crystal & theory & theoretical energy band gap [eV] \\
\hline
pseudobrookite-type Ga$_2$TiO$_5$ & HSE06 & 4.63 \\